{"formula": "α-Al2O3", "sg": "R-3c", "case": "Cu on Al's site, charge 0, spin 1, about C3 symmetry, nucleus: Al with 6 O at 1.86 to 1.97 Å, 2.64 Å from the atom with the most spin", "xc": "r2SCAN on HSE06 geometries", "²⁷Al CQ [MHz]": 2.30, "Voronoi spin population of the atom [electrons]": -0.003}
{"formula": "AlN", "case": "antisite aluminum on the nitrogen sublattice, charge +1, spin 3/2, about C3v symmetry, nucleus: Al with 4 N at 1.85 to 1.95 Å and 1 Al at 2.61 Å, 4.58 Å from the atom with the most spin, mean of 3 alike", "xc": "HSE06", "remark": "the sign means little, as η is near 1", "²⁷Al CQ [MHz]": -7.22, "electric field gradient asymmetry parameter": 0.95}